1. SbSe2 (space group Cmc21): r2SCAN's bands fitted to HSE06's (with spin-orbit coupling) bandgap of the input band structure (HSE06 with SOC) 0.71 eV